DFT results

cubic silicon nitride (+2.4% biaxial strain in the (001) plane, other dimensions held) was studied in GFN1-xTB (tight binding), where its mean electron effective mass equals 0.97 electron masses. Measurements on Si3N4 (amorphous) find an electron mass of 0.5 m_e (film, approximate value).